CsVAs2O7 in C2, biaxially strained by +4.5% in the (010) plane by WC -> net moment 0.18 μB/atom
Co4PtNi in P-6m2 by r2SCAN+rVV10 -> net moment 1.40 μB/atom
Ti2FeN in R-3m by r2SCAN meta-GGA -> net moment 0.32 μB/atom
CoMn2VO6 in R3 by DFT (PBEsol) (remark: doubtful) -> net moment 0.00 μB/atom
Fe3NiS6 in R-3 by N12 -> net moment 0.16 μB/atom
CrPt6Sb in P4/mmm by optPBE-vdW -> net moment 0.44 μB/atom
RbLi2CrO4 in I-42m, antiferromagnetic order between adjacent (101) planes by LDA+U -> net moment 0.00 μB/atom
CrAl8 in I4/mmm by optB86b-vdW -> net moment 0.26 μB/atom
Rh5Ni2 in I4/mmm, at 2 gigapascals by r2SCAN meta-GGA -> net moment 0.35 μB/atom
TlRuCrO6 in P312 by r2SCAN meta-GGA (remark: doubtful: the cells may be in different spin or electronic states, so their differences needn't come from the stated change) -> net moment 0.54 μB/atom
CoPd5 in Cmmm by TM -> net moment 0.62 μB/atom
L12 Fe3Pt in Pm-3m, uniaxial strain ε = +3% along [110] by r2SCAN meta-GGA -> net moment 2.32 μB/atom; vs measured: unstrained Fe3Pt (Cu3Au type, Pm-3m): saturation moment per atom = 2.24 μB (0 K, ordered state)
MnAg2 in C2/m, biaxially strained by +1% in the (010) plane by r2SCAN meta-GGA -> net moment 0.00 μB/atom
VMo2TaSe8 in P3m1, uniaxial strain ε = -0.75% along [11-20] by DFT-LDA -> net moment 0.07 μB/atom
MgCo6GaC2 in Fm-3m, antiferromagnetic order between adjacent (111) planes by DFT (PBEsol) (remark: doubtful) -> net moment 0.00 μB/atom
VRhTe in F-43m by r2SCAN meta-GGA -> net moment 0.67 μB/atom